Compound	Symmetry	Theory	Energy of formation [eV per atom]
CuAlGeTe₄	I4̄	r2SCAN+rVV10	-0.25